monoclinic Zn6S5Te (C2) was studied in Stillinger-Weber (force field), where its bulk modulus B equals 79 GPa.

Within DFT (PBEsol), triclinic CsFr3H4O4 (P1) is found to have a bulk modulus B of 23 GPa.

Within MACE-MPA-0 (machine-learned potential), monoclinic YKSiSe4 (P21) is found to have a bulk modulus B of 22 GPa.

Within PET-MAD-S 1.6 (machine-learned potential), monoclinic Sn2Zn2Cu4Se3STe4 (Cm) is found to have a bulk modulus B of 55 GPa.

Within PET-OMAD-S (machine-learned potential), Y2Pt10AlGa3 (Amm2) is found to have a bulk modulus B of 181 GPa.

Within PET-MAD-S 1.6 (machine-learned potential), rhombohedral GaTa4Te3SeS4 (R3m) is found to have a bulk modulus B of 54 GPa.

Within PET-OMat-S+D3(BJ) (machine-learned potential), monoclinic ScSb3Se4Te2 (Cm) is found to have a bulk modulus B of 37 GPa.

HgGaSbTe (R3m) was studied in DFT (PBEsol), where its bulk modulus B equals 46 GPa.